Simulation summary

| Formula | Symmetry | System | Method | Remark | Result |
|---|---|---|---|---|---|
| N₄Sc₂W | Fddd, no. 70 | - | r2SCAN+D3(BJ) | - | conduction-band effective mass 0.40 m_e |
| ordered GaP₀.₂As₀.₈ | I-4m2, no. 119 | - | GFN1-xTB (tight binding) | - | Hill-averaged shear modulus GH 30.76 GPa; Young's modulus (Voigt–Reuss–Hill average) 78.51 GPa; c11 104.2 GPa; c12 27.04 GPa; c13 43.98 GPa; c33 87.69 GPa |
| CsVSe2 | C2/c | - | HSE06 | - | total magnetic moment per atom 0.50 μB per atom |
| Ga3BP4 | P-4m2 | +2.25% biaxial strain in the (001) plane | HSE06 | - | atomic volume 18.5 Å3/atom |
| AuCd-type MoPt | - | -0.8% equibiaxial strain in (010) | SevenNet-l3i5 (machine-learned potential) | - | lowest optical phonon frequency at Γ (imaginary shown as negative) 51.03 cm^-1 |
| Au₃Zn | P-6m2, no. 187 | - | HSE12s | - | near-Fermi-level density of states (DOS, window half-width ≈ 0.2 eV) 0.231 states/eV per atom; average electron speed at the Fermi level 12.47 10⁵ m/s |
| AsCa₂Cl | P4/mmm, no. 123 | - | MS0 | - | calculated bandgap energy 0.61 eV |
| Ti6AgSn | P-6m2 | - | r2SCAN | doubtful | ρ(300 K) 128.3 μΩ cm |